When MnI2 (P-3m1, no. 164) is calculated with r²SCAN+rVV10, the sliding energy barrier is 1.14 meV Å⁻² and the energy barrier for interlayer sliding at the more resistant gap if two exist is 1.14 meV Å⁻². When the (1 1 1) Zr2Ir6B surface (Fm-3m, no. 225) is calculated with DFT-r2SCAN, the work function φ is 5.22 eV. When Sn2SeBr2 (R-3m) is calculated with DFT-HSE06, the theoretical minimum direct band gap is 1.24 eV and the theoretical SOC-corrected band gap is 1.17 eV. We ran r²SCAN, quasi-harmonic to first order on ScGe3 (Cmcm, no. 63) and found that its r²SCAN orientation-averaged coefficient of linear thermal expansion at 300 K is 14.4 10⁻⁶/K, its mean α_L (r²SCAN, 300–1000 K) is 15.0 10⁻⁶/K, its thermodynamic Gruneisen parameter γ_th at T = 300 K from the r2SCAN meta-GGA is 1.69 and its r2SCAN thermal pressure coefficient at 300 K is 3.61 MPa/K.